Computed values

TiOBr [Pmmn, #59] / LDA / spin magnetic moment μS on the titanium atom: 0.00 μ_B